Simulation summary

zinc-blende SiGe (F-43m), P on Si's site next to a vacancy of Si, an ordered alloy, charge 0, spin 1/2, about C1 symmetry, nucleus: Ge with 3 Si at 2.40 to 2.41 Å, with the most spin by PBEsol on HSE06 geometries (remark: the ground state is unsure; the isotropic part lacks core polarization) -> a_iso(⁷³Ge) -136 MHz, anisotropic ⁷³Ge hyperfine coupling constant b (A∥ = a + 2b) -12.5 MHz